{"compound": "cubic Rh₂TiIn", "space_group": "Fm3̄m, #225", "method": "DFT-r2SCAN", "calculated band gap [eV]": 0.00}